formula & case & theory & remark & initial-state In 1s binding-energy shift (relative to its element's mean in the defect-free film) [eV] & initial-state In 1s binding-energy shift (relative to the same atom without the defect) [eV] \\
\hline
amorphous In-Zn-O with In:Zn = 5:1 & In atom (bonded to 5 O and 1 H; to 5 O without the defect; 2.27 Å from the defect) at interstitial H (charge -1; as H on metal; nearest metals In at 1.8 Å, In at 2.3 Å, In at 2.5 Å, In at 3.1 Å and In at 3.1 Å) & DFT (r2SCAN) & not checked against measurements; a learned potential made the glass; usually not the lowest form at this charge; includes a lasting rearrangement of the glass; without the cell's charged background, about 0.2 eV higher per unit of positive charge; with the core hole its sign may differ & 0.24 & 0.03 \\
amorphous In-Ga oxide (In:Ga = 3:1) & In atom (bonded to 5 O; 3.89 Å from the defect) at interstitial H (charge -1; as a hydroxyl; nearest metals Ga at 2.3 Å, In at 2.4 Å, Ga at 2.6 Å, In at 2.6 Å and In at 3.4 Å) & DFT (r2SCAN) & not checked against measurements; a learned potential made the glass; it may ionize in a larger cell; metals trap two of the electrons, and in HSE06 such forms are almost never as stable as charge +1; without the cell's charged background, about 0.2 eV higher per unit of positive charge; with the core hole its sign may differ & 0.24 & -0.12 \\
reduced-density amorphous InGaZnO4 (ρ = 5.53 g cm⁻³) & In atom (bonded to 5 O and 1 H; to 6 O without the defect; 2.10 Å from the defect) at an O vacancy with one H 2.6 Å away (charge -1; as H on metal; the missing O was bonded to 2 In and 1 Zn; the metals nearest to the vacant site are In at 1.5 Å, In at 1.9 Å, Zn at 3.3 Å, Zn at 3.4 Å and Zn at 3.5 Å) & DFT (r2SCAN) & not checked against measurements; a learned potential made the glass; the structure isn't a minimum in HSE06; metals trap two of the electrons, and in HSE06 such forms are almost never as stable as charge +1; without the cell's charged background, about 0.2 eV higher per unit of positive charge; with the core hole its sign may differ & 0.01 & -0.36 \\
amorphous In-Ga-O with In:Ga = 2:1 & In atom (bonded to 5 O; 2.97 Å from the defect) at an O vacancy with one H 4.4 Å away (charge +1; as H on metal; the missing O was bonded to 1 In and 2 Ga; the metals nearest to the vacant site are Ga at 2.1 Å, Ga at 2.5 Å, In at 2.7 Å, In at 3.1 Å and Ga at 3.2 Å) & DFT (r2SCAN) & not checked against measurements; a learned potential made the glass; without the cell's charged background, about 0.2 eV higher per unit of positive charge; with the core hole its sign may differ & -0.17 & -0.04 \\
amorphous In-Zn oxide (In:Zn = 1:3) & In atom (with a share of the trapped electrons; neighbours O at 2.12, 2.16 and 2.18 Å; H at 2.01 Å; nearest metal Zn at 2.68 Å; 1.53 Å from the defect) at an O vacancy holding one H (charge -1; as H on metal; the missing O was bonded to 1 In and 3 Zn; nearest metals In at 1.5 Å, Zn at 1.8 Å, Zn at 1.9 Å, Zn at 2.2 Å and In at 3.3 Å) & DFT (r2SCAN) & not checked against measurements; a learned potential made the glass; it may ionize in a larger cell; metals trap two of the electrons, and in HSE06 such forms are almost never as stable as charge +1; without the cell's charged background, about 0.2 eV higher per unit of positive charge; with the core hole its sign may differ & 0.35 & 0.36 \\
amorphous In-Zn oxide (In:Zn = 1:2) & In atom (bonded to 5 O; 3.79 Å from the defect) at an O vacancy holding one H (charge -1; as H on metal; the missing O was bonded to 2 In and 2 Zn; nearest metals Zn at 1.9 Å, In at 2.1 Å, Zn at 2.4 Å, In at 2.5 Å and Zn at 2.9 Å) & DFT (r2SCAN) & not checked against measurements; a learned potential made the glass; it may ionize in a larger cell; metals trap two of the electrons, and in HSE06 such forms are almost never as stable as charge +1; includes a lasting rearrangement of the glass; without the cell's charged background, about 0.2 eV higher per unit of positive charge; with the core hole its sign may differ & -0.11 & -0.17 \\
amorphous In2O3 & In atom (bonded to 6 O; 3.00 Å from the defect) at interstitial H (charge -1; as a hydroxyl; nearest metals In at 2.5 Å, In at 2.6 Å, In at 2.7 Å, In at 2.9 Å and In at 3.0 Å) & DFT (r2SCAN) & not checked against measurements; a learned potential made the glass; it may ionize in a larger cell; metals trap two of the electrons, and in HSE06 such forms are almost never as stable as charge +1; without the cell's charged background, about 0.2 eV higher per unit of positive charge; with the core hole its sign may differ & -0.16 & 0.00 \\
amorphous In-Ga-Zn oxide (In:Ga:Zn = 4:1:1) & In atom (bonded to 5 O; 2.77 Å from the defect) at an O vacancy (charge +2; the missing O was bonded to 2 In and 1 Ga; nearest metals In at 2.3 Å, Ga at 2.6 Å, In at 2.8 Å, Zn at 3.0 Å and In at 3.8 Å) & DFT (r2SCAN) & not checked against measurements; a learned potential made the glass; without the cell's charged background, about 0.2 eV higher per unit of positive charge; with the core hole its sign may differ & 0.08 & 0.44 \\
amorphous In-Ga-O with In:Ga = 1:2 & In atom (bonded to 5 O; 2.71 Å from the defect) at interstitial H (charge +1; as a hydroxyl; nearest metals Ga at 2.4 Å, In at 2.6 Å, In at 2.7 Å, In at 3.0 Å and Ga at 3.1 Å) & DFT (r2SCAN) & not checked against measurements; a learned potential made the glass; without the cell's charged background, about 0.2 eV higher per unit of positive charge; with the core hole its sign may differ & 0.52 & 0.06 \\
amorphous 3:2:1 indium-gallium-zinc oxide & In atom (bonded to 5 O; 3.32 Å from the defect) at interstitial H (charge -1; as H on metal; nearest metals Zn at 1.7 Å, Zn at 1.8 Å, Ga at 3.1 Å, Zn at 3.1 Å and Ga at 3.2 Å) & DFT (r2SCAN) & not checked against measurements; a learned potential made the glass; usually not the lowest form at this charge; without the cell's charged background, about 0.2 eV higher per unit of positive charge; with the core hole its sign may differ & 0.25 & -0.03 \\
amorphous In-Ga oxide (In:Ga = 1:5) & In atom (bonded to 5 O; 2.72 Å from the defect) at an O vacancy holding two H (charge +2; as one H on metal and a hydroxyl; the missing O was bonded to 3 Ga; nearest metals Ga at 1.9 Å, Ga at 2.2 Å, Ga at 2.3 Å, In at 3.5 Å and Ga at 3.7 Å) & DFT (r2SCAN) & not checked against measurements; a learned potential made the glass; without the cell's charged background, about 0.2 eV higher per unit of positive charge; with the core hole its sign may differ & -0.08 & 0.52 \\
amorphous 1:2:1 indium-gallium-zinc oxide & In atom (bonded to 5 O; 2.61 Å from the defect) at interstitial H (charge +1; as a hydroxyl; nearest metals Zn at 2.4 Å, Ga at 2.4 Å, In at 2.6 Å, In at 2.6 Å and In at 2.7 Å) & DFT (r2SCAN) & not checked against measurements; a learned potential made the glass; without the cell's charged background, about 0.2 eV higher per unit of positive charge; with the core hole its sign may differ & 0.42 & 0.28 \\
amorphous In-Ga-Zn oxide (In:Ga:Zn = 3:1:2) & In atom (bonded to 6 O; 3.43 Å from the defect) at interstitial H (charge +1; as a hydroxyl; nearest metals In at 2.5 Å, Ga at 2.5 Å, In at 2.6 Å, In at 2.7 Å and Zn at 2.8 Å) & DFT (r2SCAN) & not checked against measurements; a learned potential made the glass; without the cell's charged background, about 0.2 eV higher per unit of positive charge; with the core hole its sign may differ & 0.14 & 0.04 \\
amorphous 5:1:3 indium-gallium-zinc oxide & In atom (bonded to 6 O; 2.06 Å from the defect) at an O vacancy (charge +2; the missing O was bonded to 2 In and 2 Zn; nearest metals In at 2.1 Å, Zn at 2.2 Å, In at 2.6 Å, Zn at 2.8 Å and In at 3.4 Å) & DFT (r2SCAN) & not checked against measurements; a learned potential made the glass; without the cell's charged background, about 0.2 eV higher per unit of positive charge; with the core hole its sign may differ & 0.48 & 0.52 \\
amorphous In-Ga-O with In:Ga = 1:1 & In atom (bonded to 5 O; 3.39 Å from the defect) at an O vacancy holding one H (charge +1; as H on metal; the missing O was bonded to 1 In and 2 Ga; nearest metals Ga at 1.6 Å, In at 2.2 Å, Ga at 2.8 Å, In at 3.4 Å and Ga at 3.6 Å) & DFT (r2SCAN) & not checked against measurements; a learned potential made the glass; includes a lasting rearrangement of the glass; without the cell's charged background, about 0.2 eV higher per unit of positive charge; with the core hole its sign may differ & -0.04 & 0.02 \\
amorphous 2:1:2 indium-gallium-zinc oxide & In atom (bonded to 6 O; 3.02 Å from the defect) at interstitial H (charge -1; as H on metal; nearest metals Ga at 1.7 Å, In at 1.8 Å, Zn at 3.0 Å, In at 3.0 Å and Zn at 3.1 Å) & DFT (r2SCAN) & not checked against measurements; a learned potential made the glass; usually not the lowest form at this charge; includes a lasting rearrangement of the glass; without the cell's charged background, about 0.2 eV higher per unit of positive charge; with the core hole its sign may differ & -0.05 & -0.04 \\